DFT results

amorphous Ga-Zn oxide (Ga:Zn = 1:2), O atom (bonded to 1 Ga and 2 Zn at 1.83 to 1.94 Å), defect-free, quenched sample 7
functional: HSE06 on r2SCAN geometries
remark: such values missed their lab check; a learned potential made the glass
quadrupole coupling C_Q of ¹⁷O: 5.61 MHz

amorphous oxide with a metal composition of In:Ga:Zn = 2:3:1, O atom (bonded to 1 In and 2 Ga at 1.85 to 2.22 Å), pristine, quenched model 8
functional: HSE06 on r2SCAN geometries
remark: such values missed their lab check; a learned potential made the glass
quadrupole coupling C_Q of ¹⁷O: 4.79 MHz

amorphous oxide with a metal composition of In:Ga:Zn = 1:3:6, O atom (bonded to 4 Zn; 3.71 Å from the defect) at an O vacancy (charge +2; the missing O was bonded to 2 Ga and 1 Zn; nearest metals Ga at 1.6 Å, Ga at 2.0 Å, Zn at 2.4 Å, Ga at 3.3 Å and Zn at 3.3 Å)
functional: LAK on r2SCAN geometries
remark: such values missed their lab check; a learned potential made the glass; includes a lasting rearrangement of the glass
quadrupole coupling C_Q of ¹⁷O: 1.84 MHz

amorphous form of Ga2O3, O atom (bonded to 3 Ga; 3.62 Å from the defect) at interstitial H (charge -1; as a hydroxyl; nearest metals Ga at 2.3 Å, Ga at 2.5 Å, Ga at 2.7 Å, Ga at 2.8 Å and Ga at 3.0 Å)
functional: LAK on r2SCAN geometries
remark: such values missed their lab check; a learned potential made the glass; metals trap two of the electrons; includes a lasting rearrangement of the glass
quadrupole coupling C_Q of ¹⁷O: 5.56 MHz

a-In-Ga-O (cation ratio In:Ga = 1:5), O atom (bonded to 2 In and 1 Ga; 2.58 Å from the defect) at an O vacancy (charge 0; the missing O was bonded to 3 Ga; nearest metals Ga at 1.5 Å, Ga at 1.8 Å, Ga at 2.4 Å, Ga at 2.9 Å and In at 3.6 Å)
functional: HSE06 on r2SCAN geometries
remark: such values missed their lab check; a learned potential made the glass
quadrupole coupling C_Q of ¹⁷O: 4.24 MHz

a-In-Zn-O (cation ratio In:Zn = 2:1), O atom (bonded to 4 In; 2.78 Å from the defect) at an O vacancy holding two H (charge 0; as two H on metals; the missing O was bonded to 4 In; nearest metals In at 1.9 Å, In at 2.1 Å, In at 2.4 Å, In at 2.6 Å and In at 3.4 Å)
functional: HSE06 on r2SCAN geometries
remark: such values missed their lab check; a learned potential made the glass
quadrupole coupling C_Q of ¹⁷O: -2.68 MHz

amorphous oxide with a metal composition of In:Ga:Zn = 3:2:1, O atom (bonded to 1 In and 2 Ga at 1.84 to 2.11 Å), pristine, quenched model 3
functional: HSE06 on r2SCAN geometries
remark: such values missed their lab check; a learned potential made the glass
quadrupole coupling C_Q of ¹⁷O: 5.10 MHz

a-In-Zn-O (cation ratio In:Zn = 1:1), O atom (bonded to 3 In and 1 Zn; 3.12 Å from the defect) at an O vacancy holding two H (charge +2; as one H on metal and a hydroxyl; the missing O was bonded to 3 In and 1 Zn; nearest metals Zn at 1.8 Å, In at 2.2 Å, In at 2.3 Å, In at 2.8 Å and In at 3.0 Å)
functional: LAK on r2SCAN geometries
remark: such values missed their lab check; a learned potential made the glass
quadrupole coupling C_Q of ¹⁷O: -2.94 MHz